First-principles data

We ran harmonic transition-state theory on rev-vdW-DF2 on the reaction Mo((CH3)3CN)2(N(CH3)2)2* → Mo(CH3C(CH2)(CH3)N)((CH3)3CN)(N(CH3)2)2* + H* on Mo(110) precovered with 1.1 (CH3)3CN per nm² (1.75 nm² cell) (remark: this method missed its lab check on clean surfaces' barriers; may be too fast, as any rise to the separated fragments isn't counted) and found that its log10 of the unblocked reaction probability per gas-surface encounter at 300 °C (no blocking by the layer) is 0.0.
We ran HSE06 on r2SCAN geometries on an O atom (bonded to 1 In, 1 Ga and 1 Zn at 1.96 to 2.14 Å) in amorphous phase of In-Ga-Zn-O with 1:1:2 cation stoichiometry (defect-free, quenched sample 3) (remark: such values missed their lab check; a learned potential made the glass) and found that its ¹⁷O quadrupole coupling C_Q (eQV_zz/h) is 4.66 MHz.
When one impact of a neutral 50 eV Ar atom on Si0.5Ge0.5(100)-(2×1), with one Cl on each dimer atom (incident along the normal, aimed at a point 0.1 Å from the middle of the widest gap between the top atoms, on a line that passes 1.85 Å from Ge 1.2 Å below the top and 0.23 Å from Ge 2.5 Å below the top, slab at 0 K, depths below the host's highest atom, negative above it) is calculated with r2SCAN molecular dynamics (remark: one trajectory, not a mean), the potential energy gain after 26.1 fs is 1.16 eV, the potential energy gain after 30.4 fs is 3.66 eV, the potential energy gain after 41.2 fs is 34.23 eV, the potential energy gain after 88.1 fs is 25.84 eV, the potential energy gain after 156.6 fs is 18.38 eV and the potential energy gain after 201.6 fs is 14.36 eV.
We ran r2SCAN on HSE06 geometries on the vacancy-vacancy pair (V_Si–V_C) in 4H-silicon carbide (4H polytype, charge 0, spin 1, on the hexagonal site of Si and the quasi-cubic site of C, about Cs symmetry, nucleus: Si with 4 C at 1.83 to 1.91 Å, 1.83 Å from the atom with the most spin, mean of 2 alike, the highest in isotropic coupling's size of 3 such) (remark: the ground state is unsure) and found that its net unpaired spin inside the atomic Voronoi polyhedron is 0.004 electrons.